{"compound": "V2N", "space_group": "P-31m", "system": "Li on V's site", "method": "PBEsol on r2SCAN geometries", "remark": "not checked against measurements", "heat of solution of lithium (references: bulk Li and bulk V) [eV]": 1.35}
{"compound": "bilayer of PtSSe (Se-Pt-S from the bottom) on H-MoTe2 midway between AbA BcA and AbA CaB stacking", "system": "atomic planes listed from the bottom, A/B/C for anions, layers strained to share one in-plane unit cell", "method": "optB86b-vdW", "remark": "not checked against measurements", "ΔV (top vacuum − bottom vacuum) [mV]": -861.3}
{"compound": "non-crystalline In–Ga–Zn oxide with [In]:[Ga]:[Zn] = 1:4:1", "system": "O atom (bonded to 1 In and 2 Ga; 3.66 Å from the defect) at interstitial H (charge -1; as H on metal; nearest metals Ga at 1.6 Å, Ga at 1.8 Å, Zn at 2.8 Å, Ga at 3.1 Å and In at 3.2 Å)", "method": "r²SCAN", "remark": "such values missed their lab check; a learned potential made the glass; usually not the lowest form at this charge", "C_Q(¹⁷O) [MHz]": 5.48, "quadrupole asymmetry parameter η": 0.64}
{"compound": "gallium vacancy in the vicinity of the interface between a pseudomorphic In0.5Ga0.5As layer and InP(001)", "system": "8.1-Å depth into In0.5Ga0.5As relative to interface 1, bonded to 4 As atoms", "method": "TASK", "remark": "one site in one model; one charge is only metastable; the defect moves or rebonds away from this site; not converged with the cell's size; the same calculation in HSE06 missed its lab check", "thermodynamic charge transition level ε(+3/+1) referenced to the In0.5Ga0.5As valence band maximum [eV]": -0.37, "thermodynamic charge transition level ε(+2/+1) referenced to the In0.5Ga0.5As valence band maximum [eV]": -0.67, "thermodynamic charge transition level ε(+1/0) referenced to the In0.5Ga0.5As valence band maximum [eV]": 0.83}
{"compound": "Ta4N5", "space_group": "I4/m", "system": "interstitial C, most stable site, C next to 1 N, host N displaced off the lattice sites, C taken from diamond", "method": "r²SCAN", "remark": "not checked against measurements", "solution energy without ZPE correction [eV]": 3.02}
{"compound": "HfN", "space_group": "Fm-3m", "system": "free-standing 0.8 nm diameter [110] nanowire, 14 atoms per repeat, as Hf7N7", "method": "RPBE on rescaled r2SCAN geometries", "remark": "this method missed its lab check on elements' work functions", "electron work function [eV]": 3.43}
{"compound": "adsorbate-free Ir(111)", "system": "band of the scissor of CH2 bonded to C and Ir (2 modes per cell) at the reacting site after the step ZnEt* → Zn* + Et* (earlier: ZnEt2 dissociates at its bond to Et), 1.0 nm² supercell", "method": "r2SCAN+rVV10", "remark": "such values missed their lab check in r2SCAN+rVV10; noisy force constants; the product may have lower forms", "harmonic vibrational frequency (intensity-weighted average) [cm⁻¹]": 1419}
{"compound": "amorphous phase of GeSe2", "system": "reaction Ge-Se + HCl → Ge-Cl + H-Se of one molecule with one Ge-Se bond, at the top of the barrier, for one 2.44 Å bond picked for a low TS, first shell of attacked Ge: 2 Se, of leaving Se: 2 Ge, angle at that Se: 94°", "method": "r2SCAN+rVV10", "remark": "a learned potential made the glass; the attacked bond doesn't fully break", "imaginary frequency (rest of the glass fixed) [cm⁻¹]": 273, "Ge–Se distance (attacked atom to leaving atom) [angstrom]": 2.58, "interatomic distance from the attacked Ge center to the Cl of the reacting molecule [angstrom]": 2.59, "separation between the incoming molecule's Cl and the transferred H [angstrom]": 1.56, "distance of the transferred hydrogen atom from the leaving selenium atom [angstrom]": 1.73}
{"compound": "the reaction Ni(cyclo[CCHCHCHCH])(NO)* → Ni(NO)* + cyclo[CCHCHCHCH]* on Ni-terminated δ-Ni2Si(100) (axes b < a < c)", "method": "harmonic transition-state theory on rev-vdW-DF2", "remark": "this method missed its lab check on barriers; an adsorbate's ring lies on the surface, and has nearly left its metal", "log10 k_fwd (s⁻¹) at 200 °C": 6.7, "log10 k_fwd (s⁻¹) at 300 °C": 7.8, "log10 k_fwd (s⁻¹) at 400 °C": 8.6}
{"compound": "amorphous In-Zn oxide (In:Zn = 2:1)", "system": "O atom (neighbours Zn at 1.88 Å (which has 5 O), Zn at 1.90 Å (4 O), In at 2.05 Å (5 O)), defect-free, quenched sample 8, 1 eV broadening, energy scale calibrated to ZnO's measured peak", "method": "r2SCAN with half a core hole", "remark": "not checked against measurements; a learned potential made the glass", "O K-edge absorption cross section at the 1st of 5 peaks [Mb]": 0.65, "maximum cross-section σ_max of O K-edge absorption peak 2 of 5 [Mb]": 1.00, "O K-edge absorption cross section at the 3rd of 5 peaks [Mb]": 0.79, "maximum cross-section of the 4th of 5 peaks in the O K-edge absorption spectrum [Mb]": 0.46, "maximum cross-section of the 5th of 5 peaks in the O K-edge absorption spectrum [Mb]": 0.45}
{"compound": "reaction of In(CH3)(NH2)2 with NH3 to form In(NH2)3 and CH4 in the gas phase", "method": "ωB97X-D3(BJ)", "entropy change from separated reactants to the transition state on the singlet potential energy surface at 298 K and 1 bar [J/(mol K)]": -146.5, "ΔZPE‡ (singlet, relative to separated reactants) [kJ/mol]": -5.4}
{"compound": "(2×1)-reconstructed Si0.5Ge0.5(100) surface with each dimer atom capped by a single hydrogen atom", "system": "reaction Si-H* + SiCl4 → Si-SiCl3* + HCl (ligand exchange on a hydrogen-ended surface), surface cell area 1.22 nm²", "method": "ωB97M-V//r2SCAN+rVV10 with a CCSD(T) cluster correction", "remark": "not checked against measurements; one random arrangement of the alloy", "E_ads before reaction (negative = bound) [eV]": -0.38, "energy change on going from the separated reactants to the separated products [eV]": 0.36, "reaction energy ΔE, separated reactants → adsorbed products (before desorption) [eV]": 0.18, "desorption energy of the gaseous product [eV]": 0.17}
{"compound": "non-crystalline In–Ga–Zn oxide with [In]:[Ga]:[Zn] = 1:1:4", "system": "Zn atom (neighbours O at 1.92, 2.00 and 2.12 Å; H at 1.63 Å; nearest metal Ga at 2.93 Å; 1.64 Å from the defect) at an O vacancy with one H 3.8 Å away (charge -1; as H on metal; the missing O was bonded to 1 In, 1 Ga and 2 Zn; the metals nearest to the vacant site are Zn at 1.6 Å, In at 1.6 Å, Zn at 2.1 Å, Zn at 2.4 Å and Ga at 2.9 Å)", "method": "HSE06 on r2SCAN geometries", "remark": "such values missed their lab check; a learned potential made the glass; it may ionize in a larger cell; metals trap two of the electrons, and in HSE06 such forms are almost never as stable as charge +1; the sign means little, as η is near 1", "⁶⁷Zn NQCC (C_Q) [MHz]": 24.5, "quadrupole asymmetry parameter η": 0.91}
{"compound": "cubic silicon", "space_group": "Fd-3m, cubic", "system": "interstitial palladium atom at a 90° Shockley partial dislocation, Burgers vector 1/6⟨112⟩, line along ⟨110⟩, glide plane (111), core structure: glide set, with the double-period reconstruction, one defect per 15.4 Å of line", "method": "HSE06 on r2SCAN geometries", "remark": "the same calculation in r2SCAN missed its lab check", "dislocation binding energy of the defect with charge 0, positive if attractive [eV]": 0.82}
{"compound": "an extra Au atom in amorphous TaB2", "system": "relaxed from the largest voids, mean over sites", "method": "PBEsol on r2SCAN geometries", "remark": "the same calculation in r2SCAN missed its lab check; a learned potential made the glass; other atoms move most in some hops; single hops understate the barrier to diffusion", "minimum migration energy for one hop [eV]": 2.11, "solution energy at the saddle point of the lowest-barrier hop, relative to bulk Au [eV]": 3.88}
{"compound": "zinc segregated at the Cu(111)∥C-terminated 3C-SiC(-1-1-1) coincidence interface", "system": "area per solute 0.72 nm², supercell with 13:9 surface cells, rotation angle 13.9°, in-plane strains in SiC of -1.4% and -1.4%", "method": "r²SCAN", "remark": "this method missed its lab check; an idealized interface, with no sites tried inside the SiC", "ΔW_sep per solute atom (Rice-Wang), solute on the Cu fracture surface, negative for embrittlement [eV]": -0.17, "change in the Griffith work of interfacial separation due to the solute (solute on the Cu fracture surface) [J/m2]": -0.04}